First-principles data

decomposition of adsorbed CHC(O)CHC to adsorbed CCHCO and adsorbed CH on the Mo(110) surface; rev-vdW-DF2 (remark: not checked against measurements); reaction energy (each species adsorbed separately) -0.55 eV
reaction of adsorbed cyclo[C(CH<sub>2</sub>CH<sub>3</sub>)CCHCHCH] with adsorbed O to adsorbed cyclo[C(CHCH<sub>3</sub>)CCHCHCH] and OH on Ru(10-15); r2SCAN+rVV10//rev-vdW-DF2 (remark: not checked against measurements); reaction energy (each species adsorbed separately) 0.08 eV